DFT results

Methoxo(methyl)bis(methylcyclopentadienyl)hafnium adsorbed on a full inhibitor layer of acetylacetone (enol) (bound by Hacac → C5H7O2* + ½ H2; 2.5 per nm²), less one molecule per cell, on clean Ru(0001) (1.57 nm² cell, gas at 10 Pa) was studied in transition-state theory on optB88-vdW//r²SCAN+rVV10 (remark: not checked against measurements; with estimated vibrations), where its log10(equilibrium coverage) of the molecularly adsorbed species at 250 °C, as a fraction of sites and with reactions neglected equals -3.6. Within transition-state theory on optB88-vdW//r²SCAN+rVV10, Mo(CO)6 adsorbed on clean Cu(111) (0.88 nm² cell, gas at 10 Pa) (remark: not checked against measurements) is found to have a log10(equilibrium coverage) of the molecularly adsorbed species at 250 °C, as a fraction of sites and with reactions neglected of -13.4.